compound	symmetry	theory	result
BaLaBiFeO6	Cm	r²SCAN+U	Fe–O nearest-neighbor distance 2.00 Å; Bi–O nearest-neighbor distance 2.18 Å; La–O nearest-neighbor distance 2.44 Å; Ba–O nearest-neighbor distance 2.61 Å
MgGa₈	I4/mmm, tetragonal	DFT-r2SCAN	average net Bader charge per Mg atom 1.55 e; average net Bader charge per Ga atom -0.19 e